Simulation summary

At the SevenNet-l3i5 (machine-learned potential) level, a neutral Ag monovacancy (next to 8 Ag and 4 Cu) in intermetallic Ag<sub>4</sub>Cu in I4/mmm, #139 (25-atom cell, Cu-rich) shows a formation enthalpy of 1.04 eV.
At the PET-OMat-S+D3(BJ) (machine-learned potential) level, a neutral Te monovacancy (next to 3 Ga) in Ga<sub>2</sub>InSe<sub>2</sub>Te in P1, #1 (36-atom cell, from the pure elements) shows a formation enthalpy of 2.03 eV.
According to PET-OMat-S (machine-learned potential), a neutral Ca vacancy in CaMgLaAg in P4mm (32-atom cell, from the pure elements) has a formation enthalpy of 1.33 eV.
According to DFT-r2SCAN, neutral Y on the In site (site 1 of 4) in intermetallic MgY<sub>2</sub>In<sub>9</sub> in P4/mmm, #123 (24-atom cell, from the pure elements) has a formation enthalpy of -0.88 eV.
At the DFT (LDA) level, a neutral Pt vacancy in β-PtO2 in Pnnm (24-atom cell, O-rich) (remark: doubtful: it includes the strain energy of another functional's geometry) shows a formation enthalpy of 1.78 eV.
According to DFT (LDA), a neutral Te-on-Ga antisite in Ga2Te5 in C2/m (35-atom cell, Te-rich) (remark: doubtful: it includes the strain energy of another functional's geometry) has a formation enthalpy of 1.03 eV.
According to DFT-r2SCAN, a neutral Zr monovacancy (site 2 of 5) in C<sub>3</sub>Hf<sub>2</sub>N<sub>4</sub>Zr<sub>5</sub> in Cm, #8 (42-atom cell, from the pure elements) has a formation enthalpy of 5.85 eV.
According to DFT (LDA), neutral S on the Te site in In<sub>2</sub>STe<sub>2</sub> in Cm, #8 (35-atom cell, from the pure elements) (remark: doubtful: it includes the strain energy of another functional's geometry) has a formation enthalpy of -0.34 eV.
At the PET-MAD-S 1.6 (machine-learned potential) level, a neutral Nb interstitial in K3HfNb2O9 in P-3m1 (30-atom cell, from the pure elements) shows a formation enthalpy of -1.51 eV.
At the DFT-PBEsol level, a neutral Ir monovacancy (site 3 of 3) in intermetallic Mo<sub>2</sub>CrIr<sub>5</sub> in Amm2, #38 (32-atom cell, from the pure elements) shows a formation enthalpy of 3.56 eV.
According to DFT-HSE06, a neutral N monovacancy (site 3 of 3) in Sc<sub>6</sub>N<sub>5</sub> (scandium nitride) in C2/m, #12 (33-atom cell, Sc-rich) (remark: doubtful: it includes the strain energy of another functional's geometry) has a formation enthalpy of 0.23 eV.
At the DFT-r2SCAN level, neutral As on the P site (site 6 of 6) in Al<sub>6</sub>AsGaP<sub>6</sub> in R3m, #160 (42-atom cell, from the pure elements) shows a formation enthalpy of 0.26 eV.